DFT results

formula & system & theory & remark & result \\
\hline
amorphous In-Ga-Zn oxide (In:Ga:Zn = 4:2:3) & In atom (bonded to 5 O; 3.09 Å from the defect) at interstitial H (charge -1; as a hydroxyl; nearest metals Ga at 2.2 Å, Zn at 2.2 Å, Ga at 2.5 Å, Zn at 2.6 Å and In at 3.1 Å) & DFT (r2SCAN) & such values missed their lab check, which had only other elements; a learned potential made the glass; metals trap two of the electrons, and in HSE06 such forms are almost never as stable as charge +1; includes a lasting rearrangement of the glass & ¹¹⁵In quadrupole coupling C_Q (eQV_zz/h) 226 MHz; electric field gradient asymmetry parameter 0.22 \\
In$_2$O$_3$ in the amorphous state & In atom (bonded to 4 O; 2.77 Å from the defect) at an O vacancy (charge +2; the missing O was bonded to 3 In; nearest metals In at 2.4 Å, In at 2.6 Å, In at 2.8 Å, In at 3.8 Å and In at 3.9 Å) & HSE06 on r²SCAN geometries & such values missed their lab check, which had only other elements; a learned potential made the glass & ¹¹⁵In quadrupole coupling C_Q (eQV_zz/h) 431 MHz \\
a-InGaZnO$_4$ at a low density of 5.53 g/cm³ & In atom (bonded to 5 O and 1 H; to 6 O without the defect; 1.99 Å from the defect) at an O vacancy holding one H (charge -1; as H on metal; the missing O was bonded to 3 In and 1 Ga; nearest metals Ga at 2.0 Å, In at 2.2 Å, In at 2.3 Å, In at 2.7 Å and In at 3.0 Å) & HSE06 on r²SCAN geometries & such values missed their lab check, which had only other elements; a learned potential made the glass; metals trap two of the electrons, and in HSE06 such forms are almost never as stable as charge +1 & ¹¹⁵In quadrupole coupling C_Q (eQV_zz/h) 110 MHz \\
amorphous In-Ga-Zn oxide (In:Ga:Zn = 4:1:1) & In atom (bonded to 6 O; 2.74 Å from the defect) at interstitial H (charge +1; as a hydroxyl; nearest metals Zn at 2.2 Å, Zn at 2.3 Å, In at 2.7 Å, In at 2.7 Å and In at 2.8 Å) & HSE06 on r²SCAN geometries & such values missed their lab check, which had only other elements; a learned potential made the glass; includes a lasting rearrangement of the glass & ¹¹⁵In quadrupole coupling C_Q (eQV_zz/h) -208 MHz \\
amorphous In-Ga oxide (In:Ga = 3:1) & In atom (neighbours O at 2.07, 2.11, 2.11, 2.19 and 2.25 Å; nearest metal In at 3.16 Å; 2.31 Å from the defect) at an O vacancy (charge +2; the missing O was bonded to 3 In; nearest metals In at 2.2 Å, In at 2.3 Å, In at 2.3 Å, In at 3.6 Å and In at 3.6 Å) & HSE06 on r²SCAN geometries & such values missed their lab check, which had only other elements; a learned potential made the glass & ¹¹⁵In quadrupole coupling C_Q (eQV_zz/h) -189 MHz; electric field gradient asymmetry parameter 0.68 \\
amorphous mixed oxide of indium, gallium and zinc in the atomic proportions 2:1:3 & In atom (bonded to 5 O; to 6 O without the defect; 2.45 Å from the defect) at an O vacancy (charge +2; the missing O was bonded to 2 In, 1 Ga and 1 Zn; nearest metals In at 2.4 Å, In at 2.5 Å, Zn at 2.6 Å, Ga at 2.8 Å and Zn at 2.9 Å) & HSE06 on r²SCAN geometries & such values missed their lab check, which had only other elements; a learned potential made the glass & ¹¹⁵In quadrupole coupling C_Q (eQV_zz/h) -197 MHz \\
amorphous In-Ga-Zn oxide (In:Ga:Zn = 2:1:1) & In atom (bonded to 5 O; 2.76 Å from the defect) at interstitial H (charge -1; as a hydroxyl; nearest metals Ga at 2.4 Å, In at 2.7 Å, In at 2.7 Å, In at 2.8 Å and In at 2.8 Å) & DFT (r2SCAN) & such values missed their lab check, which had only other elements; a learned potential made the glass; metals trap two of the electrons, and in HSE06 such forms are almost never as stable as charge +1; the sign means little, as η is near 1 & ¹¹⁵In quadrupole coupling C_Q (eQV_zz/h) 97 MHz; electric field gradient asymmetry parameter 0.90 \\
amorphous In-Zn mixed oxide with a molar In-to-Zn ratio of 5:1 & In atom (bonded to 5 O; 2.81 Å from the defect) at an O vacancy holding one H (charge -1; as H on metal; the missing O was bonded to 3 In; nearest metals In at 1.9 Å, In at 2.0 Å, In at 2.4 Å, In at 2.7 Å and Zn at 4.0 Å) & LAK on r²SCAN geometries & such values missed their lab check, which had only other elements; a learned potential made the glass; the structure isn't a minimum in HSE06; it may ionize in a larger cell; metals trap two of the electrons, and in HSE06 such forms are almost never as stable as charge +1 & ¹¹⁵In quadrupole coupling C_Q (eQV_zz/h) 236 MHz \\
amorphous mixed oxide of indium, gallium and zinc in the atomic proportions 1:1:2 & In atom (bonded to 5 O; 2.96 Å from the defect) at an O vacancy holding one H (charge -1; as H on metal; the missing O was bonded to 2 Ga and 1 Zn; nearest metals In at 1.8 Å, Zn at 2.1 Å, Ga at 2.7 Å, In at 3.0 Å and Ga at 3.1 Å) & DFT (r2SCAN) & such values missed their lab check, which had only other elements; a learned potential made the glass; it may ionize in a larger cell; metals trap two of the electrons, and in HSE06 such forms are almost never as stable as charge +1; the sign means little, as η is near 1 & ¹¹⁵In quadrupole coupling C_Q (eQV_zz/h) -234 MHz; electric field gradient asymmetry parameter 0.91 \\
amorphous mixed oxide of indium, gallium and zinc in the atomic proportions 3:1:2 & In atom (bonded to 4 O at 2.03 to 2.07 Å), defect-free, melt-quenched sample 3 & r²SCAN with semicore states & such values missed their lab check, which had only other elements; a learned potential made the glass & ¹¹⁵In quadrupole coupling C_Q (eQV_zz/h) -144 MHz \\
amorphous In-Ga oxide (In:Ga = 1:1) & In atom (neighbours O at 2.09, 2.14, 2.14, 2.19 and 2.28 Å; nearest metal In at 3.03 Å; 3.03 Å from the defect) at interstitial H (charge +1; as a hydroxyl; nearest metals In at 2.6 Å, In at 2.7 Å, In at 2.7 Å, In at 3.0 Å and Ga at 3.0 Å) & LAK on r²SCAN geometries & such values missed their lab check, which had only other elements; a learned potential made the glass; includes a lasting rearrangement of the glass & ¹¹⁵In quadrupole coupling C_Q (eQV_zz/h) 253 MHz; electric field gradient asymmetry parameter 0.57 \\
amorphous mixed oxide of indium, gallium and zinc in the atomic proportions 10:1:1 & In atom (bonded to 6 O at 2.10 to 2.46 Å), defect-free, melt-quenched sample 1 & LAK on r²SCAN geometries & such values missed their lab check, which had only other elements; a learned potential made the glass; the sign means little, as η is near 1 & ¹¹⁵In quadrupole coupling C_Q (eQV_zz/h) 186 MHz \\